Computed values

A surface Si atom (bonded to 4 O, and to O of the adsorbate; 1.5 Å below the adsorbate-free surface's top heavy atom) beside intact adsorbed Hf(OMe)4 on SiO2 (amorphous, 4.1 surface OH per nm²) (at a coverage of 0.69/nm²) was studied in r2SCAN+rVV10 (remark: one small patch, and a learned potential made the glass; the surface is metastable, as it has a lower form), where its min. Si-O bond distance equals 1.65 angstrom, its length of the longest silicon–oxygen bond equals 1.73 angstrom and its d(Si–O_ads) equals 1.88 angstrom.

O-site vacancy in amorphous quaternary In–Ga–Zn–O, In:Ga:Zn = 1:3:6 (154-atom model no. 3) was studied in HSE06 (relaxed in HSE06) (remark: a learned potential made the glass; not checked against measurements), where its long-range migration barrier from the lowest-energy site, charge state +2 equals 1.51 eV.

the first transition state in the aqueous cleavage of the Si-N bond of Si(CH2SiH3)(OH)2-NHSiH3 (a cluster model of SiCN) by HF (3 further explicit waters, etchant at 1 mol/L, associative path; at this point: Si-F forms) was studied in ωB97M-V/SMD//B3LYP-D4, where its Wiberg bond index (WBI) for the Si-N bond to the departing group equals 0.52, its q_IAO(central Si) equals 1.78 e, its net atomic charge of the leaving N from IAO population analysis equals -0.94 e and its Wiberg bond index of the forming Si–F bond equals 0.10.

Within LAK on r2SCAN geometries, an O atom (bonded to 2 In and 1 Zn; 3.89 Å from the defect) at an O vacancy holding one H (charge +1; as H on metal; the missing O was bonded to 2 In and 1 Ga; nearest metals Ga at 1.7 Å, In at 2.1 Å, Zn at 3.3 Å, In at 3.4 Å and In at 3.6 Å) in amorphous InGaZnO4 with a low mass density of 4.75 g cm⁻³ (remark: such values missed their lab check; a learned potential made the glass; includes a lasting rearrangement of the glass) is found to have a C_Q(¹⁷O) of 5.09 MHz.